Simulation summary

* Sb₅Ti₁₀Zn (space group C2), Ti_Sb⁰ (next to 10 Ti), relative to the pure elements, supercell of 32 atoms: LDA (remark: doubtful: it includes the strain energy of another functional's geometry) E_f 2.1 eV
* Ga₆InSb₇ (space group P1), Vac_Sb⁰ (site 2 of 7), relative to the pure elements, supercell of 28 atoms: rVV10 (remark: doubtful: it includes the strain energy of another functional's geometry) E_f 1.4 eV
* CsMnVCl6 (space group P312), neutral Cs interstitial, 27-atom cell, from the pure elements: vdW-DF2 (remark: doubtful: it includes the strain energy of another functional's geometry) E_f -3.0 eV
* HfTa2Si2 (space group P4/mbm), neutral Ta vacancy, 30-atom cell, from the pure elements: r²SCAN E_f 3.0 eV
* HfPt₂Se₈Sn (space group C2/m), Hf_Pt⁰, relative to the pure elements, supercell of 24 atoms: r²SCAN (remark: doubtful: it includes the strain energy of another functional's geometry) E_f -2.2 eV
* Nb4SnC2S (space group P-6m2), neutral Sn vacancy, 32-atom cell, from the pure elements: BEEF-vdW (remark: doubtful: it includes the strain energy of another functional's geometry) E_f 1.6 eV
* In₂Pd (space group I4/mcm), In_Pd⁰, 24-atom simulation cell, Pd-rich chemical potentials: LDA (remark: doubtful: it includes the strain energy of another functional's geometry) E_f 2.0 eV
* AlGa₃P₃Sb (space group Amm2), Sb_Al⁰, relative to the pure elements, supercell of 32 atoms: SG4 (remark: doubtful: it includes the strain energy of another functional's geometry) E_f 2.3 eV
* GaLiSe₄Zn₂ (space group I4̄2m), Vac_Se⁰, relative to the pure elements, supercell of 40 atoms: optB86b-vdW (remark: doubtful: it includes the strain energy of another functional's geometry) E_f 2.8 eV
* LaY2Pd9 (space group P4/mmm), neutral Pd vacancy (site 1 of 4), 24-atom cell, from the pure elements: PET-OMAD-S (machine-learned potential) E_f 0.7 eV
* Co₉Hf₂Zr (space group C2/m), Vac_Hf⁰, relative to the pure elements, supercell of 36 atoms: MACE-MPA-0 (machine-learned potential) E_f 3.4 eV
* As₃Nb₄P₃Ta₂ (space group Cm), P_As⁰ (next to 2 Nb and 4 Ta), relative to the pure elements, supercell of 36 atoms: r²SCAN E_f -0.7 eV
* Au₂CaGa₄Y (space group Amm2), Vac_Ga⁰ (site 1 of 2), relative to the pure elements, supercell of 32 atoms: HSE (remark: doubtful: it includes the strain energy of another functional's geometry) E_f 1.4 eV
* HfN₄TaZr₂ (space group P3m1), Vac_N⁰ (next to 3 Hf and 3 Zr), relative to the pure elements, supercell of 32 atoms: r2SCAN+SOC (remark: doubtful: it includes the strain energy of another functional's geometry) E_f 3.6 eV
* GaMg₁₄Sn (space group P6̄m2), Ga_Mg⁰ (next to 2 Ga and 10 Mg), relative to the pure elements, supercell of 32 atoms: GGA-PBEsol E_f -0.2 eV
* NiY₂Zn₇ (space group P4̄m2), Znᵢ⁰, relative to the pure elements, supercell of 30 atoms: r2SCAN+rVV10 E_f 0.6 eV
* In3Ga5As8 (space group R3m), neutral As vacancy (site 3 of 8), 48-atom cell, from the pure elements: LDA (remark: doubtful: it includes the strain energy of another functional's geometry) E_f 3.3 eV
* Al₃MoRu₄ (space group P4/mmm), Al_Ru⁰, relative to the pure elements, supercell of 32 atoms: optB88-vdW (remark: doubtful: it includes the strain energy of another functional's geometry) E_f 0.9 eV
* BBrCl₄Sc₄ (space group C2/m), Vac_Sc⁰ (next to 2 B, 2 Br and 2 Cl), relative to the pure elements, supercell of 30 atoms: r²SCAN E_f 2.9 eV
* C₃GeSi (space group Cm), Vac_C⁰ (site 3 of 6), relative to the pure elements, supercell of 30 atoms: HSE (remark: doubtful: it includes the strain energy of another functional's geometry) E_f -1.7 eV
* GaGe₂Sb (space group I4̄2d), Vac_Sb⁰, relative to the pure elements, supercell of 32 atoms: GGA-PBEsol E_f 2.7 eV
* Al₃GaP₄ (space group Amm2), Vac_P⁰ (next to 4 Al), relative to the pure elements, supercell of 32 atoms: GGA-PBEsol E_f 4.0 eV
* B₂Mg₂NiRh₅ (space group P4/mbm), Hᵢ⁰, relative to the pure elements, supercell of 40 atoms: SevenNet-0 (machine-learned potential) E_f -0.1 eV
* F₂K₃NaO₆P₂ (space group P3̄m1), Fᵢ⁰, relative to the pure elements, supercell of 42 atoms: GGA-PBEsol E_f -0.2 eV